vdW-DF-C09 gives the Ga$_{Si}$ defect (next to 1 Si, 5 Ti and 3 Zr) in monoclinic Ti$_3$Zr$_2$Si$_4$ (space group P2$_1$/c) (1 in 16) (remark: doubtful: it includes the strain energy of another functional's geometry) a substitution energy of 1.01 eV. mBJ gives the V$_{Te}^{0}$ defect (site 3 of 4) in rhombohedral Zn$_2$Cd$_3$SeTe$_4$ (space group R3m) (40-atom cell) a calculated width of the largest electronic gap close to E$_F$ of 1.565 eV and a calculated E$_{LUMO}$ − E$_{HOMO}$ of 1.565 eV.